Calculated properties

| Compound | Symmetry | Method | n (λ = 589 nm, E at 46° to a) | Refractive index at 589 nm at 32° to the c axis | RI at 589 nm (vibration direction 11° from b) |
|---|---|---|---|---|---|
| triclinic Zn₂Cr₅(PO₄)₆ | P1̄, triclinic | r²SCAN+U shifted to the HSE06 gap | 1.81 | 1.84 | 1.85 |